First-principles data

With r2SCAN on r2SCAN+rVV10 geometries, we obtain for a surface O atom (bonded to H and Si, and to In of the adsorbate; donating an H bond to O; 0.1 Å below the adsorbate-free surface's top heavy atom) beside the adsorbed product of the step O-H* + InMe3 → O-InMe2* + CH4 on α-cristobalite SiO2(101) surface with 4.9 single silanol groups per nm² (coverage = 0.61/nm2) (remark: the product may have lower forms) an O Bader charge (ground state) of -1.47 e and a final-state Bader charge of O, including the core-hole charge of -0.90 e.